With r2SCAN+D3(BJ), we obtain for cubic NO2 a Hill-averaged Poisson ratio of 0.218.